{"compound": "BiZr–amorphous Al2O3 interface", "method": "r2SCAN", "remark": "a learned potential made the glass", "work function of the parted electrode [eV]": 4.00, "unrelaxed work of separation [J/m²]": 0.710}
{"compound": "Pnma Ca2GeO4(010) on P63mc ZnO(11-20), fit 2", "method": "r²SCAN+rVV10", "work of separation [J/m²]": 1.27, "shortest distance across [Å]": 1.89, "interface dipole [eV]": -1.60}
{"compound": "TaB(111) grown on NaMgF3(001)", "method": "r²SCAN+rVV10", "remark": "this method failed a lab check: work of separation", "work of separation [J/m²]": 0.973}
{"compound": "Fm-3m Al(111) on Fd-3m LuRh2(110)", "method": "r²SCAN+rVV10", "work of separation [J/m²]": 3.98, "shortest distance across [Å]": 2.38, "contact potential [eV]": -0.155}
{"compound": "Ag(110) on top of tetragonal PbTiO3(100), lattice match 2", "method": "r²SCAN+rVV10 with HSE06 band edges", "remark": "this method failed a lab check: a barrier's change between two metals on one substrate", "electron barrier [eV]": 0.394, "hole barrier [eV]": 2.46}
{"compound": "tetragonal Zr3GeO8", "space_group": "I-42m, No. 121", "method": "r2SCAN", "density [g/cm³]": 5.97, "energy above competing phases [meV/atom]": 2, "cohesive energy [eV/atom]": 6.91}
{"compound": "Mo(110) grown on GaAs(110)", "method": "r²SCAN+rVV10", "shortest distance across [Å]": 2.48, "interface dipole [eV]": 0.167}
{"compound": "ZrSe2(0001)/BP(111)B stack", "method": "r²SCAN+rVV10 with HSE06 band edges", "valence offset (film less substrate) [eV]": -0.0290, "conduction offset (film less substrate) [eV]": -1.13}